Computed values

According to RPBE on r2SCAN geometries, gold diffusing by the vacancy mechanism in NiAl (Pm3̄m) (replacing aluminum, with an aluminum-site vacancy as its partner) (remark: not checked against measurements) has a solute-vacancy binding energy (positive if they attract) of 0.32 eV.